Simulation summary

Crystal	Space group	System	Theory	Remark	Result
tetragonal Al6NbTa	P4/mmm	Zn_Al (next to 8 Al and 4 Ta), 8.33% Zn-doped	PBE	-	density of states within about 0.4 eV of the Fermi level 0.226 states/eV per atom
IrCu2	P-3m1	neutral H interstitial, under -1.5% of biaxial strain in the (0001) plane ({111} on the underlying cubic axes), 27-atom cell	PBE	-	density of states within about 0.4 eV of the Fermi level 0.633 states/eV per atom
monoclinic Pt2GeSi	Pm	neutral Si_i, 32-site supercell	r2SCAN	-	density of states within about 0.4 eV of the Fermi level 0.294 states/eV per atom
monoclinic TiZr2HfN4	P2/m	W_Zr (site 2 of 2), substituted fraction x = 1/8	r2SCAN	-	density of states within about 0.4 eV of the Fermi level 0.348 states/eV per atom
Al2CuS4	-	2D slab	rSCAN	-	density of states within about 0.4 eV of the Fermi level 0.340 states/eV per atom
rhombohedral In2PSb	R3m	-	PBEsol	-	density of states within about 0.4 eV of the Fermi level 0.072 states/eV per atom
trigonal WNbS3Te	P3m1	neutral V_W, (0001) biaxial strain ε = +0.8% (indexed on the ordered crystal's axes), 24 atoms per cell	LDA	-	density of states within about 0.4 eV of the Fermi level 0.580 states/eV per atom
trigonal SnGe3	P3m1	P_Sn, 11.1% P-doped	r²SCAN+rVV10	-	density of states within about 0.4 eV of the Fermi level 0.132 states/eV per atom
hexagonal MoTaS2Te2	P-6m2	I_Te, substituted fraction x = 1/8	LDA	-	density of states within about 0.4 eV of the Fermi level 0.488 states/eV per atom
Ni8Ge5Si3	Pm	Bi substituting for Ge (site 5 of 5), 1 in 10	r2SCAN	-	density of states within about 0.4 eV of the Fermi level 0.328 states/eV per atom
rhombohedral Co2LaGe	R-3m	neutral V_Ge, 32-site supercell	LDA	-	density of states within about 0.4 eV of the Fermi level 1.018 states/eV per atom
tetragonal AgZr3	P4/mmm	Cd_Ag, 1-in-8 doping, with -1% equibiaxial strain parallel to (001)	PBEsol	-	density of states within about 0.4 eV of the Fermi level 1.186 states/eV per atom
Si4GeSn3	P2	As substituting for Sn (next to 2 Si and 2 Sn), 8.33% As	PBE	doubtful	density of states within about 0.4 eV of the Fermi level 0.140 states/eV per atom
orthorhombic NbScSi	Fmmm	Al_Si, 25% Al-doped	LAK	-	density of states within about 0.4 eV of the Fermi level 0.633 states/eV per atom
fcc Mg	-	Li_Mg, substituted fraction x = 1/27	rSCAN	-	density of states within about 0.4 eV of the Fermi level 0.444 states/eV per atom
C15 ZrV2	Fd-3m	neutral H interstitial, 24-atom cell	RPBE	doubtful	density of states within about 0.4 eV of the Fermi level 1.649 states/eV per atom
trigonal ZrTi2SSe5	P3m1	neutral V_S, 36-site supercell	LDA	-	density of states within about 0.4 eV of the Fermi level 0.376 states/eV per atom
NbCoTe2	P21/c	-	PBE	-	density of states within about 0.4 eV of the Fermi level 0.819 states/eV per atom
trigonal Bi3AlGa2	P3m1	neutral V_Al, 24-site supercell	PBEsol	doubtful	density of states within about 0.4 eV of the Fermi level 0.366 states/eV per atom
orthorhombic WHf3Si8	Amm2	-	PBEsol	-	density of states within about 0.4 eV of the Fermi level 0.406 states/eV per atom
Ru	-	-	revPBE	-	density of states within about 0.4 eV of the Fermi level 0.890 states/eV per atom
trigonal Al2InN2P	P3m1	Ge_N (next to 1 Al), substituted fraction x = 1/8	r2SCAN	-	density of states within about 0.4 eV of the Fermi level 0.160 states/eV per atom
cubic AlAgLi2	F-43m	neutral Ag_Al, 32-site supercell	LDA	-	density of states within about 0.4 eV of the Fermi level 0.325 states/eV per atom
trigonal NbHf2N3	P-3m1	W_Nb, substituted fraction x = 1/4	revPBE	-	density of states within about 0.4 eV of the Fermi level 0.348 states/eV per atom
rhombohedral Sn2GaAgO6	R3	-	r2SCAN	-	density of states within about 0.4 eV of the Fermi level 0.042 states/eV per atom
trigonal ReNbSi	P31m	Ge_Si (6-fold site), substituted fraction x = 1/9	LAK	-	density of states within about 0.4 eV of the Fermi level 0.425 states/eV per atom
orthorhombic Ti3WO8	C222	-	r2SCAN	doubtful	density of states within about 0.4 eV of the Fermi level 0.410 states/eV per atom; spin polarisation near the Fermi level 63.43 %
MoTe2	P21/m	-	rev-vdW-DF2	-	density of states within about 0.4 eV of the Fermi level 0.367 states/eV per atom
hexagonal RuBr3	P63/mcm	-	optB88-vdW	-	density of states within about 0.4 eV of the Fermi level 0.612 states/eV per atom
orthorhombic Al5Cu	Cmmm	Li_Cu, substituted fraction x = 1/6	PBE	-	density of states within about 0.4 eV of the Fermi level 0.350 states/eV per atom
monoclinic Al5In	C2/m	neutral V_Al (site 1 of 3), 36-site supercell	PBE	-	density of states within about 0.4 eV of the Fermi level 0.432 states/eV per atom
TaIrO4	Pmn21	Ti substituting for Ta, 1 in 4	PBE	-	density of states within about 0.4 eV of the Fermi level 0.370 states/eV per atom